Simulation summary

| crystal | symmetry | method | calculated min. direct gap [eV] |
|---|---|---|---|
| Cu2 Ga1 S4 Tl1 | I-42m | DFT-HSE06 | 0.617 |
| YAlWO6 | P312 | DFT-HSE06 | 4.764 |